Computed values

[HSE06-D3(BJ)//r²SCAN+rVV10] a-HfO2 slab with 6.7 surface OH per nm², H2O adsorbed on a full inhibitor layer of HCOOH (bound by HCOOH + OH* → CHO2* + H2O; 6.7 per nm²), cell footprint 1.19 nm² (remark: r2SCAN+rVV10 missed its lab check on layers' densities and losses; one patch of a glass that a learned potential made): ΔE_ads for the molecularly adsorbed state (negative = stable) = -0.65 eV
[r²SCAN+rVV10] a-SiO2 slab with 4.1 surface OH per nm², reaction O-[C3H9Si]* + TiBr4 → O-TiBr3* + [C3H9Si]Br at a full inhibitor layer of (dimethylamino)trimethylsilane (bound by SiMe3(NMe2) + H* → SiC3H9* + C2H7N; 2.8 per nm²), less one molecule per cell,, cell footprint 1.45 nm² (remark: one patch of a glass that a learned potential made; the slab has a lower form): QTAIM charge of the reacting O atom at the transition state = -1.55 e, QTAIM charge of the reacting Si atom at the transition state = 2.82 e, QTAIM charge of the reacting Ti atom at the transition state = 2.04 e, QTAIM charge of the reacting Br atom at the transition state = -0.54 e
[rev-vdW-DF2//r²SCAN+rVV10] clean Ru(0001), HfCl4 adsorbed on a full inhibitor layer of 1,2-ethanedithiol (bound by ethanedithiol → C2H5S2* + ½ H2; 3.2 per nm²), less one molecule per cell,, cell footprint 1.57 nm² (remark: not checked against measurements): ΔE_ads for the molecularly adsorbed state (negative = stable) = -2.48 eV
[transition-state theory on rev-vdW-DF2//r²SCAN+rVV10] clean Cu(111), reaction Ru(PhEt)(Et-chd) → Ru(PhEt)* + Et-chd* (Ru(PhEt)(Et-chd) = (1-ethyl-1,4-cyclohexadiene)(ethylbenzene)ruthenium), supercell area 1.48 nm², p_gas = 10 Pa (remark: this method missed its lab check on sticking probabilities; a by-product's leaving isn't counted; a higher saddle may lie on the way; its electronic state is in doubt; the path was followed in a higher electronic state; the product can fall back, so it assumes a further step that takes 1 s; the saddle covers only part of the step; the saddle may be that of another motion): log10 of the net turnover frequency in s⁻¹ at 150 °C, neglecting competing reactions = -1.9, log10 of the net turnover frequency in s⁻¹ at 250 °C, neglecting competing reactions = -1.4, log10 of the net turnover frequency in s⁻¹ at 350 °C, neglecting competing reactions = -1.6, log10 of the net turnover frequency in s⁻¹ at 450 °C, neglecting competing reactions = -2.9
[transition-state theory on r²SCAN+rVV10] bare TiN(100) surface, reaction [C6H6N]* + RuCpEt(CO)2 → Et* + [C6H6N]Ru(C5H5)(CO)2 (RuCpEt(CO)2 = dicarbonyl(cyclopentadienyl)(ethyl)ruthenium) at a full inhibitor layer of aniline (bound by aniline → C6H6N* + ½ H2; 4.5 per nm²), supercell area 1.78 nm², p_gas = 10 Pa (remark: not checked against measurements; from a constrained structure, not a true saddle; the final products' energy is unknown; with estimated vibrations): log10 of the net turnover frequency in s⁻¹ at 150 °C, neglecting competing reactions = -69.5, log10 of the net turnover frequency in s⁻¹ at 250 °C, neglecting competing reactions = -56.6, log10 of the net turnover frequency in s⁻¹ at 350 °C, neglecting competing reactions = -47.9
[transition-state theory on ωB97M-V//r²SCAN+rVV10] bare amorphous Al2O3, reaction Ru(EtCp)2 → Ru(EtCp)* + EtCp* (Ru(EtCp)2 = bis(ethylcyclopentadienyl)ruthenium) at a full inhibitor layer of aniline (bound by aniline → C6H6N* + H*; 2.7 per nm²), less one molecule per cell,, 1.11 nm² cell, gas at 10 Pa (remark: not checked against measurements; an unconfirmed saddle; crowded by its periodic images; one patch of a glass that a learned potential made; with estimated vibrations): log10 k_fwd (k_fwd in s⁻¹, adsorbed reactant) at 250 °C = -28.2
[r²SCAN+rVV10] clean W(110), reaction C4H4N* + H2O → pyrrole + OH* at a full inhibitor layer of pyrrole (bound by pyrrole → C4H4N* + ½ H2; 4.7 per nm²), cell footprint 1.48 nm²: H–C separation at the saddle point for the bond that forms = 1.45 Å, d_TS(O–H) of the bond cleaved in the reaction = 1.25 Å, smallest of the 8 scissile carbon–tungsten bond distances at the transition state = 2.19 Å, longest of the 8 scissile C–W bond lengths in the TS geometry = 2.72 Å, d_TS(N–W) of the bond cleaved in the reaction = 2.10 Å, lower bound on the imaginary frequency of the transition state = 1462 1/cm